{"compound": "Rh4CuAl3", "space_group": "Pmmm", "method": "DFT (r2SCAN)", "Re ε_r at 633 nm wavelength": -0.41, "imaginary part of the dielectric function at 633 nm": 22}
{"compound": "AcSb5O12", "space_group": "R-3m", "method": "DFT (r2SCAN)", "single-crystal elastic constant C11 [GPa]": 226, "single-crystal elastic constant C12 [GPa]": 63.3, "single-crystal elastic constant C13 [GPa]": 41.0, "single-crystal elastic constant C33 [GPa]": 118, "single-crystal elastic constant C44 [GPa]": 46.0, "single-crystal elastic constant C14 [GPa]": 5.8}
{"compound": "FeTiTaO6", "space_group": "P42nm", "method": "r2SCAN+U", "modulus of rigidity (G) [GPa]": 109, "Young's modulus (Y) [GPa]": 281, "Poisson's ratio": 0.29, "density [g/cm^3]": 6.44, "bulk modulus [GPa]": 224, "A_U": 1.3}
{"compound": "CsK2PdF5", "space_group": "P4/mbm", "method": "DFT (r2SCAN)", "bulk modulus B [GPa]": 32}
{"compound": "Zr7Rh3", "space_group": "P63mc", "method": "DFT (r2SCAN)", "modulus of rigidity (G) [GPa]": 32.6, "Young's modulus (Y) [GPa]": 89.3, "Poisson's ratio": 0.37, "density [g/cm^3]": 7.54, "bulk modulus [GPa]": 113, "A_U": 0.07}
{"compound": "IrPd2Pt", "space_group": "P4mm", "method": "DFT (r2SCAN)", "Re ε_r at 633 nm wavelength": -26, "imaginary part of the dielectric function at 633 nm": 25}
{"compound": "Ni5SbTe2", "space_group": "I4/mmm", "method": "r2SCAN+rVV10", "mean Bader basin volume V_Bader of Ni [Å^3]": 11.9, "mean Bader basin volume V_Bader of Sb [Å^3]": 16.3, "mean Bader basin volume V_Bader of Te [Å^3]": 29.6}
{"compound": "Ba2ZnIrO6", "space_group": "Fm-3m", "method": "DFT (r2SCAN)", "ratio of bulk to shear moduli (K/G)": 2.22, "longitudinal wave velocity [km s⁻¹]": 5.34, "transverse sound velocity [km s⁻¹]": 2.83, "mean sound speed [km s⁻¹]": 3.17, "T_Debye [K]": 398, "lower limit of lattice thermal conductivity [W/mK]": 1.1}